Calculations on a (100) film of Fe4Ni (about 12 Å thick ({211} on the underlying cubic axes), with Ru for the outermost Fe) with DFT (PBEsol) yield a work function Φ of 4.8 eV.